DFT results

* Ba2GaSe3 (P2_1/m, monoclinic): r²SCAN theoretical min. direct gap 1.70 eV
* ScMgNi5 (R3m): r²SCAN (remark: the magnetic order is undecided) net spin moment 0.1 μB/atom
* Fe3NiP2 (Pmc21): r²SCAN cell volume per atom 11 Å^3/atom
* BaZrWN4 (P-1, triclinic): r²SCAN cell volume per atom 16 Å^3/atom
* MnFeSi2 (P2_1, monoclinic), (011) slab: r²SCAN surface energy per unit area 1.8 J m⁻²
* MnNbN (P4/nmm, tetragonal), double counting: following, bands: r2scan, kelvin: 600: r2SCAN+DMFT at 600 K percentage of magnetic-ion-derived states at the poorer edge of the DMFT gap Eg, reported as 0 if Eg is zero or set by a wide band 0.00 %
* Zr3Co (Cmcm, orthorhombic), (010) slab, treated as non-magnetic: PBEsol work function 4.0 eV
* NbVSb4 (Cm, monoclinic): r²SCAN (remark: the magnetic order is undecided) net spin moment 0.0 μB/atom
* CaCu4O3 (I4/mmm, tetragonal): r²SCAN (remark: the magnetic order is undecided) largest local moment 0.17 Bohr magnetons, μ0M 0.00 T, abs((N_↑ − N_↓)/(N_↑ + N_↓)) at EF 0.00 %, energy by which FM order is favored over the best competing order -1 meV per magnetic atom
* Bi2NiSiS6 (Pnma, orthorhombic): r2SCAN+rVV10 formation energy per atom -0.5 eV per atom
* K2AuBi (Cmcm), (100) surface: r2SCAN+rVV10 VBM depth below vacuum 2.0 eV
* ilmenite-type MgGeO3: AFQMC on cohesion (with the RPA's size correction) AFQMC atomization energy per atom 5.17 eV per atom, ratio of the correlation contribution to the total cohesive energy 38 %
* takedaite (Ca3(BO3)2): r²SCAN D_calc 3.13 g cm⁻³, formation energy ΔEcp relative to the most competing phases -52 meV atom⁻¹, atomization energy per atom 6.39 eV per atom; vs measured: density = 3.1 g/cm³
* CrP2N5 (P-1): r2SCAN+rVV10 largest local moment 3.04 Bohr magnetons, μ0M 0.00 T, energy by which FM order is favored over the best competing order -32 meV per magnetic atom
* Ge3N4 (Cm): r²SCAN theoretical bandgap energy 1.3 eV
* InAlO (R-3m, rhombohedral): r²SCAN net spin moment 0.0 μB/atom
* SrSn2O5 (Pbam, orthorhombic): r²SCAN formation energy per atom -2.2 eV per atom
* Ti3Fe2N2 (I4/mmm, tetragonal): r²SCAN cell volume per atom 11 Å^3/atom
* NbWMn2 (Fm-3m, cubic), (211) slab, treated as non-magnetic: r²SCAN work function 4.1 eV
* Cs2AuBi (Cmme), (001) surface: r²SCAN VBM depth below vacuum 2.5 eV
* ScGeNbO6 (Pnc2, orthorhombic): r²SCAN D_calc 5.25 g cm⁻³, formation energy ΔEcp relative to the most competing phases 65 meV atom⁻¹, atomization energy per atom 6.27 eV per atom
* Li11Nb12O36 (P1, triclinic): r²SCAN (remark: the magnetic order is undecided) largest local moment 0.75 Bohr magnetons, μ0M 0.02 T, energy by which FM order is favored over the best competing order 0.0 meV per magnetic atom
* As2Te3 (P2_1/c, monoclinic): G0W0 with spin-orbit coupling theoretical bandgap energy 1.2 eV; vs measured: band gap = 1.0 eV
* AlNbN2 (P6_3/mmc, hexagonal), (20-21) slab: r²SCAN (remark: may be polar) surface energy per unit area 2.6 J m⁻²
* GaTaO2 (Cmmm), no spin: r²SCAN theoretical bandgap energy 0.0 eV
* HfTi7MnB18 (R3m), double counting: fixed, bands: r2scan, kelvin: 600: r2SCAN+DMFT at 600 K with a fixed double counting percentage of magnetic-ion-derived states at the poorer edge of the DMFT gap Eg, reported as 0 if Eg is zero or set by a wide band 0.00 %
* SrFe2Si2 (I4/mmm, tetragonal): r²SCAN formation energy per atom -0.3 eV per atom
* ThMnAl (Imma, orthorhombic), (110) slab: r²SCAN work function 3.4 eV
* MgSc2SiN4 (P2_1/m, monoclinic): r²SCAN net spin moment 0.0 μB/atom
* SrTmCuFeO5 (P4mm, tetragonal): r2SCAN+U D_calc 6.88 g cm⁻³, formation energy ΔEcp relative to the most competing phases 16 meV atom⁻¹
* ThCl4 (P2_1/c, monoclinic), treated as non-magnetic: r2SCAN+U+rVV10 formation energy per atom -2.5 eV per atom; vs measured: ThCl4 (I41/amd): formation enthalpy = -284.5 kcal/mol (298 K, solution calorimetry)
* Mn3RuGaSb5 (P3m1, trigonal): r2SCAN+rVV10 D_calc 7.25 g cm⁻³, formation energy ΔEcp relative to the most competing phases 182 meV atom⁻¹, atomization energy per atom 3.49 eV per atom, density of states at the Fermi level 0.44 per eV per atom